Simulation summary

We ran r²SCAN+rVV10 on monoclinic PtSe$_{2}$ (P2$_{1}$/c, no. 14) and found that its G$_{VRH}$ is 23.15 GPa, its VRH Young's modulus is 59.14 GPa and its Poisson's ratio (Hill) is 0.278. We ran LAK on monoclinic ordered In$_{0.5}$Ga$_{0.5}$Bi (C2/m, no. 12) and found that its N(E) within ~0.2 eV of E$_{F}$ is 0.305 states/eV per atom. We ran B1WC on orthorhombic ordered In$_{0.8}$Al$_{0.2}$P$_{0.4}$Sb$_{0.6}$ (Imm2, no. 44) (same cell size and shape as In$_{4}$AlAs$_{2}$Sb$_{3}$) and found that its calculated energy band gap is 0.41 eV. When hexagonal HfO (P$\bar{6}$2m, no. 189) (uniaxial strain ∥ [11$\bar{2}$0]: -1%) is calculated with DFT-r2SCAN, the a-axis lattice constant is 5.204 angstrom, the lattice parameter c is 3.185 angstrom, the mass density is 13.05 g cm⁻³, the mean NN distance is 2.155 angstrom, the shortest O–X distance (X in the first shell) is 2.112 angstrom and the distance from oxygen to the furthest atom in its first coordination sphere is 2.241 angstrom. We ran HSE06+D3 on triclinic C$_{6}$H$_{3}$I$_{2}$NSe$_{3}$ (P$\bar{1}$, no. 2) (uniaxial strain ∥ [010]: +1.5%) and found that its volume per atom is 19.6 Å³/atom. When orthorhombic VNO$_{2}$F$_{6}$ (Cmmm, no. 65) is calculated with HSE06+D3, the a-axis lattice constant is 7.081 angstrom, the length of lattice vector b is 6.737 angstrom, the lattice parameter c is 5.464 angstrom, the mass density is 2.688 g cm⁻³, the mean NN distance is 1.578 angstrom and the shortest N–X distance (X in the first shell) is 1.122 angstrom. We ran rSCAN on rhombohedral CsIBr$_{6}$ (R$\bar{3}$, no. 148) and found that its volume per atom is 36.8 Å³/atom. We ran DFT-r2SCAN on rhombohedral Cr$_{3}$TaS$_{8}$ (R$\bar{3}$m, no. 166) (magnetic ordering: UUD) and found that its calculated energy band gap is 0.00 eV. When YZrFeGe2 (C2/m) is calculated with DFT-r2SCAN, the Y-site bond length averaged over the 10 nearest neighbours is 2.975 angstrom. We ran DFT-r2SCAN on orthorhombic Ge$_{5}$Si$_{4}$C (Imm2, no. 44) ((001) biaxial strain, ε = -0.5%) and found that its a-axis lattice constant is 3.748 angstrom, its length of lattice vector b is 3.748 angstrom, its lattice parameter c is 26.94 angstrom, its mass density is 4.278 g cm⁻³, its mean NN distance is 2.284 angstrom and its shortest Ge–X distance (X in the first shell) is 2.350 angstrom. When trigonal Hg$_{5}$SrP$_{4}$ (P$\bar{3}$m1, no. 164) is calculated with DFT-PBEsol, the volume per atom is 22.6 Å³/atom. We ran MS-PBEl on Au2InSn4 (R-3m) (remark: doubtful: it includes the strain energy of another functional's geometry) and found that its formation enthalpy is -0.15 eV per atom. When tetragonal Al$_{2}$CuAsSe$_{2}$ (I$\bar{4}$m2, no. 119) is calculated with PET-MAD-S 1.6 (machine-learned potential), the volume per atom is 22.1 Å³/atom. We ran DFT-r2SCAN on tetragonal Ac$_{2}$ZnO$_{4}$ (I4/mmm, no. 139) and found that its hole conductivity effective mass (directional harmonic mean) is 0.703 m0. When SrMoS4 (I41/amd) (+3% biaxial strain in the (001) plane) is calculated with vdW-DF-cx, the average electron effective mass is 0.60 m0. We ran r²SCAN+SOC on rhombohedral Sn$_{4}$CuPd$_{2}$ (R$\bar{3}$m, no. 166) and found that its N(E) within ~0.2 eV of E$_{F}$ is 0.350 states/eV per atom.